β-Si$_{3}$N$_{4}$ (space group P6$_{3}$/m, no. 176), N self-interstitial, charge -2, spin 1/2, about C1 symmetry, nucleus: N with 3 Si at 1.70 to 1.86 Å, 2.07 Å from the atom with the most spin by r2SCAN on HSE06 geometries (remark: this charge is never the stable one) -> quadrupole coupling eQVzz/h of ¹⁴N 0.49 MHz, net spin on the atom (in its Voronoi cell) 0.349 electrons
alpha-GaN, defect pair of an Al atom occupying a Ga lattice site and a Ga vacancy defect, charge 0, spin 3/2, about Cs symmetry, nucleus: N with 3 Ga at 1.91 to 1.92 Å, 3.49 Å from the atom with the most spin by r2SCAN on HSE06 geometries -> quadrupole coupling eQVzz/h of ¹⁴N 2.80 MHz, net spin on the atom (in its Voronoi cell) 0.659 electrons